Simulation summary

Pt3Mg2Si2 [R3m, #160] was studied in r²SCAN, where its orbital-resolved DOS at EF for Pt 5d (eV⁻¹ per Pt atom) equals 0.50 and its orbital-resolved DOS at EF for Si 3p (eV⁻¹ per Si atom) equals 0.60.

Within r²SCAN, VRh6Sb [P4/mmm] is found to have a calculated band gap including spin-orbit coupling of 0.00 eV.

SnCuLaS3 [P21/m, #11] was studied in r²SCAN, where its energy above the hull (EAH) equals 77 meV per atom, its cohesive energy of the solid equals 4.55 eV atom⁻¹, its theoretical density equals 4.66 g/cc and its formation energy per atom including spin-orbit coupling equals -1.222 eV atom⁻¹.

C-type AlP3O9 [Cc] was studied in HSE06, where its calculated E_gap equals 7.99 eV.

SnGa3Rh4 [I4/mmm, #139] was studied in r²SCAN, where its orbital-resolved DOS at EF for Rh 4d (eV⁻¹ per Rh atom) equals 0.37, its orbital-resolved DOS at EF for Ga 4s (eV⁻¹ per Ga atom) equals 0.086, its orbital-resolved DOS at EF for Ga 4p (eV⁻¹ per Ga atom) equals 0.13, its orbital-resolved DOS at EF for Sn 5s (eV⁻¹ per Sn atom) equals 0.095 and its orbital-resolved DOS at EF for Sn 5p (eV⁻¹ per Sn atom) equals 0.16.

Ca2Mg5As3N2 [I4/mmm] was studied in r²SCAN, where its V/N equals 17.5 Å3/atom.

Within r²SCAN, RhCdKF6 [Imma, #74] is found to have a hole effective mass along [010] of 1.6 m0 and an a-axis hole mass mh,a of 45 m0.

Within r²SCAN, Cu4ScY3 [P4/mmm, #123] is found to have a R at λ = 450 nm of 33 %, a R at λ = 550 nm of 40 %, a R at λ = 633 nm of 47 % and a R at λ = 650 nm of 51 %.

In3CuPt2Sc3 [P-62m, #189] was studied in r²SCAN, where its average Bader volume per Sc atom equals 11.2 Å³, its average Bader volume per Pt atom equals 27.1 Å³, its average Bader volume per Cu atom equals 16.9 Å³ and its average Bader volume per In atom equals 21.6 Å³.

Within r²SCAN, Ir2Rh [P-3m1, #164] is found to have a DOS at the Fermi level (SOC included) of 0.95 per eV per atom and a cohesive energy with SOC of 6.04 eV atom⁻¹.

V4MgO8 [Cm, #8] was studied in r²SCAN+U, where its net spin moment equals 0.46 μB/atom.

GaFe4Ti [F-43m, #216] was studied in r²SCAN, where its Ti 3d electron count per atom (filled states) equals 2.9, its occupied Ti 3d band centre relative to EF equals -1.83 eV, its Fe 3d electron count per atom (filled states) equals 6.8, its occupied Fe 3d band centre relative to EF equals -2.40 eV, its Ga 4s electron count per atom (filled states) equals 1.3 and its occupied Ga 4s band centre relative to EF equals -7.32 eV.

Within r²SCAN+rVV10, SrLaPS [R3m] is found to have a B/G of 1.57, a longitudinal speed of sound of 5.16 km s⁻¹, a S-wave velocity VS of 3.03 km s⁻¹, an average sound velocity of 3.36 km s⁻¹, a Debye temperature θD of 330 K and a κ_min of 0.68 W/m·K.

Within HSE06, FeBe4Si [F-43m] is found to have a calculated direct gap Eg^dir of 1.44 eV and a calculated band gap including spin-orbit coupling of 1.24 eV.

Within r²SCAN, Ir3MgY2Ge4 [P-4m2, #115] is found to have a bare Drude plasma energy of 4.30 eV, a smallest eigenvalue of the unscreened plasma frequency tensor of 2.62 eV, a lowest plasmon frequency of 17.79 eV, a −ε1/ε2 at 633 nm of 0.33, an absorptance averaged over the solar spectrum in the opaque limit of 42 % and a visible light transmittance of a 10 nm film of 40 %.

Within r²SCAN shifted to the HSE06 gap, GaCaRbF6 [Imma, #74] is found to have a n (E ∥ a, λ = 589 nm) of 1.43, a refractive index at 589 nm for light polarized along b of 1.44 and a refractive index nc at 589 nm of 1.43.

Within r²SCAN, ScSrKSi2O7 [P21/c, #14] is found to have a stiffness matrix element C44 of 37.2 GPa, a stiffness matrix element C55 of 41.7 GPa, a stiffness matrix element C66 of 62.0 GPa, a stiffness matrix element C15 of -0.5 GPa, a stiffness matrix element C25 of -17.7 GPa and a stiffness matrix element C35 of -1.1 GPa.

Within r²SCAN, LaPd4Bi [F-43m] is found to have a plasma frequency of 2.90 eV, an rms Fermi velocity ⟨v_F²⟩^(1/2) of 2.22 ×10⁵ m/s, a ρλ of 15.5 ×10⁻¹⁶ Ω m² and a current spin polarisation P of 4 %.

MoWC [P21/c, #14] was studied in r²SCAN, where its Vzz(W) equals -17.3 ×10²¹ V/m², its EFG asymmetry parameter η at the W site equals 0.40, its Vzz(Mo) equals -5.08 ×10²¹ V/m², its EFG asymmetry parameter η at the Mo site equals 0.58, its Mo quadrupolar coupling constant CQ (absolute value) equals 2.70 MHz and its highest Mo NQR frequency equals 0.766 MHz.

Within r²SCAN, ThB3H12 [Fm-3c, #226] is found to have a saturation magnetization of 0.056 T and a degree of spin polarisation at the Fermi energy of 54 %.

Within r²SCAN, SnPtBa2 [P21/m, #11] is found to have a CIE L* of 69, a color coordinate a* of -1, a b* value of 1 and a CIE 1976 a,b chroma of 1.

FeNi2Al3 [P4/mmm] was studied in r²SCAN, where its net spin moment equals 0.00 μB/atom.

Within r²SCAN, Co12SrB6 [R-3m, #166] is found to have a worst-axis resistivity scaling figure of merit ρ0 × λ of 30.2 ×10⁻¹⁶ Ω m² and a current spin polarisation P of 82 %.

CdTl2Cl2F2 [I4/mmm, #139] was studied in r²SCAN, where its electron DOS mass mde equals 0.56 m0, its conduction-band effective DOS at 300 K equals 1.1e+19 cm^-3, its ΔE to next CB equals 2.87 eV, its mh* equals 0.92 m0, its density of states effective mass of holes equals 3.3 m0 and its VB effective density of states at 300 K equals 1.5e+20 cm^-3.